DFT results

Task: estimate the r2SCAN meta-GGA result for YTi2 (R-3m) (on the lattice of YSc2).
Answer: resistivity times mean free path, ρλ (along c) 45.55 10⁻¹⁶ Ω m²

Q: What does r2SCAN meta-GGA give for Au$_{3}$ZnAl$_{2}$ (P4/mmm)?
A: The resistivity times mean free path, ρλ (along c) is 16.12 10⁻¹⁶ Ω m².

Q: What does r2SCAN meta-GGA give for Ag5Y (P4/mmm)?
A: The resistivity times mean free path, ρλ (along c) is 10.32 10⁻¹⁶ Ω m².

Task: estimate the r2SCAN meta-GGA result for Lu$_{3}$As$_{2}$S (P-3m1).
Answer: resistivity times mean free path, ρλ (along c) 23.60 10⁻¹⁶ Ω m²

Task: estimate the r2SCAN meta-GGA result for PdNiGe (P4/nmm) (-1% uniaxial strain along [001]).
Answer: resistivity times mean free path, ρλ (along c) 30.14 10⁻¹⁶ Ω m², energy relative to the unstrained cell 0.887 meV/atom and uniaxial stress, positive in tension -2.151 GPa

Q: What does r2SCAN meta-GGA give for W$_{3}$IrPt$_{2}$ (P4/mmm) (lattice fixed to that of Nb$_{3}$IrPt$_{2}$)?
A: The resistivity times mean free path, ρλ (along c) is 23.76 10⁻¹⁶ Ω m².

Q: What does DFT (PBEsol) give for BaAu$_{3}$Ge (I4mm)?
A: The resistivity times mean free path, ρλ (along c) is 20.86 10⁻¹⁶ Ω m².

Q: What does r2SCAN meta-GGA give for BaCuGa (P4/nmm) (lattice fixed to that of BaPdGa)?
A: The resistivity times mean free path, ρλ (along c) is 62.30 10⁻¹⁶ Ω m².

Q: What does r2SCAN meta-GGA give for W$_{2}$Ru (P4/mmm)?
A: The resistivity times mean free path, ρλ (along c) is 8.563 10⁻¹⁶ Ω m².

Q: What does r2SCAN meta-GGA give for RhCu2Al3 (P4/mmm)?
A: The resistivity times mean free path, ρλ (along c) is 9.513 10⁻¹⁶ Ω m².

Q: What does r2SCAN meta-GGA give for TiRhZn (P4mm)?
A: The resistivity times mean free path, ρλ (along c) is 267.4 10⁻¹⁶ Ω m².

Q: What does r2SCAN meta-GGA give for PdPt$_{2}$Al$_{3}$ (P4/mmm) (lattice fixed to that of PdNi$_{2}$Al$_{3}$)?
A: The resistivity times mean free path, ρλ (along c) is 10.40 10⁻¹⁶ Ω m².

Task: estimate the r2SCAN meta-GGA result for SrAuZn$_{2}$Ge (I4mm).
Answer: resistivity times mean free path, ρλ (along c) 13.00 10⁻¹⁶ Ω m²

Task: estimate the r2SCAN meta-GGA result for Cu$_{5}$Mg (R32).
Answer: resistivity times mean free path, ρλ (along c) 7.914 10⁻¹⁶ Ω m²

Task: estimate the r2SCAN meta-GGA result for Mg$_{2}$YSi$_{2}$ (I4/mmm).
Answer: resistivity times mean free path, ρλ (along c) 10.10 10⁻¹⁶ Ω m²

Task: estimate the r2SCAN meta-GGA result for CaCuSi3 (I4mm) (on the lattice of CaPtSi3).
Answer: resistivity times mean free path, ρλ (along c) 54.84 10⁻¹⁶ Ω m²

Task: estimate the DFT (PBEsol) result for Au3Al (R-3m).
Answer: resistivity times mean free path, ρλ (along c) 18.47 10⁻¹⁶ Ω m²

Task: estimate the DFT (PBEsol) result for NiIr$_{5}$ (P-6m2) (lattice fixed to that of NiCu$_{5}$).
Answer: resistivity times mean free path, ρλ (along c) 4.657 10⁻¹⁶ Ω m²

Task: estimate the r2SCAN meta-GGA result for Ag$_{5}$In (P-62m).
Answer: resistivity times mean free path, ρλ (along c) 9.350 10⁻¹⁶ Ω m²

Task: estimate the DFT (PBEsol) result for SrPd$_{2}$P$_{2}$ (P4/mmm).
Answer: resistivity times mean free path, ρλ (along c) 16.23 10⁻¹⁶ Ω m²

Task: estimate the r2SCAN meta-GGA result for ScRu2P2 (I4/mmm).
Answer: resistivity times mean free path, ρλ (along c) 11.38 10⁻¹⁶ Ω m²

Task: estimate the DFT (PBEsol) result for TiAl$_{4}$ (R-3m).
Answer: resistivity times mean free path, ρλ (along c) 23.77 10⁻¹⁶ Ω m²

Q: What does DFT (PBEsol) give for CaLa$_{2}$YRu (P4/mmm) (lattice fixed to that of SrLa$_{2}$YRu)?
A: The resistivity times mean free path, ρλ (along c) is 17.61 10⁻¹⁶ Ω m².

Q: What does DFT (PBEsol) give for BaPdZnAs$_{2}$ (I-4m2)?
A: The resistivity times mean free path, ρλ (along c) is 23.71 10⁻¹⁶ Ω m².

Task: estimate the r2SCAN meta-GGA result for MoNi3Zn2 (P4/mmm).
Answer: resistivity times mean free path, ρλ (along c) 11.58 10⁻¹⁶ Ω m²

Task: estimate the r2SCAN meta-GGA result for TaZnNi (P63/mmc).
Answer: resistivity times mean free path, ρλ (along c) 7.735 10⁻¹⁶ Ω m²

Q: What does r2SCAN meta-GGA give for Ag2Cu3Ge (R-3m)?
A: The resistivity times mean free path, ρλ (along c) is 7.934 10⁻¹⁶ Ω m².

Q: What does r2SCAN meta-GGA give for Ti2HfRh3 (P4/mmm)?
A: The resistivity times mean free path, ρλ (along c) is 20.88 10⁻¹⁶ Ω m².

Q: What does DFT (PBEsol) give for MgTiZn (P4/nmm) (lattice fixed to that of MgHfZn)?
A: The resistivity times mean free path, ρλ (along c) is 31.08 10⁻¹⁶ Ω m².

Q: What does r2SCAN meta-GGA give for Ca2Rh3Al (R-3m)?
A: The resistivity times mean free path, ρλ (along c) is 16.27 10⁻¹⁶ Ω m².

Task: estimate the DFT (PBEsol) result for Lu$_{2}$Ni$_{2}$GeSi (P-6m2) (lattice fixed to that of La$_{2}$Ni$_{2}$GeSi).
Answer: resistivity times mean free path, ρλ (along c) 20.73 10⁻¹⁶ Ω m²

Task: estimate the r2SCAN meta-GGA result for La$_{3}$MgN (P4/mmm).
Answer: resistivity times mean free path, ρλ (along c) 18.59 10⁻¹⁶ Ω m²